elementary step MoI2* → MoI* + I* on N-covered Mo(110) with 10.7 preadsorbed N atoms per nm², 1.12 nm² cell
functional: r2SCAN+rVV10//rev-vdW-DF2
remark: the same calculation in rev-vdW-DF2 missed its lab check on clean surfaces' barriers; the layer has a lower arrangement that the search missed; the barrier may be too high, as the path starts above the reactants' lowest state; the layer rearranges into a higher form than its reference, and a lower one may exist
transition-state destabilisation relative to the clean surface, both energies referenced to the gas (positive = less stable): 1.86 eV

the reaction CO2* → CO* + O* on Ru(10-15) precovered with 8.9 O per nm², 1.35 nm² cell
functional: r2SCAN+rVV10//rev-vdW-DF2
remark: the same calculation in rev-vdW-DF2 missed its lab check on clean surfaces' barriers; the barrier may be too high, as the path starts above the reactants' lowest state; the layer rearranges into a higher form than its reference, and a lower one may exist; the search may have missed a lower arrangement of the layer; it binds differently on the clean surface
transition-state destabilisation relative to the clean surface, both energies referenced to the gas (positive = less stable): 1.43 eV

dissociation of adsorbed C2H2 into 2 adsorbed CH on Rh(111) at an I precoverage of 4.0 nm⁻², 1.01 nm² cell
functional: RPBE//rev-vdW-DF2
remark: only an estimate, as no saddle converged; the clean surface's value is doubtful
transition-state destabilisation relative to the clean surface, both energies referenced to the gas (positive = less stable): 0.56 eV